tetragonal LaAgPb5 (P4/mmm, #123) | PBE+D3(BJ) | electronic density of states near the Fermi level (within about 0.2 eV): 0.457 states/eV per atom
rhombohedral Cd2SeTe (R-3m, #166), lattice fixed to that of Sn2SeTe | r2SCAN meta-GGA | electronic density of states near the Fermi level (within about 0.2 eV): 0.246 states/eV per atom | average electron speed at the Fermi level: 3.682 10⁵ m/s
ThCu2Sn2 (P4/nmm), +2% biaxial strain in the (001) plane, other dimensions held | DFT (PBEsol) (remark: doubtful) | electronic density of states near the Fermi level (within about 0.2 eV): 0.344 states/eV per atom
orthorhombic TaWAs4 (Cmmm, #65) | DFT (PBEsol) | electronic density of states near the Fermi level (within about 0.2 eV): 0.466 states/eV per atom
hexagonal Au6BSi2 (P-62m, #189) | DFT (PBEsol) | electronic density of states near the Fermi level (within about 0.2 eV): 0.283 states/eV per atom
hexagonal Nb2PAs (P-6m2, #187), lattice fixed to that of Cr2PAs | DFT (PBE) | electronic density of states near the Fermi level (within about 0.2 eV): 0.496 states/eV per atom | average electron speed at the Fermi level: 5.483 10⁵ m/s
orthorhombic Fe2CoNiB2 (Fmm2, #42), biaxially strained by +0.75% in the (001) plane | RPBE | electronic density of states near the Fermi level (within about 0.2 eV): 0.939 states/eV per atom | spin polarization P close to the Fermi level: -31.92 % | largest atomic spin magnetic moment: 1.717 μB
IrO2 (P42/mnm) | DFT (PBE) | electronic density of states near the Fermi level (within about 0.2 eV): 0.489 states/eV per atom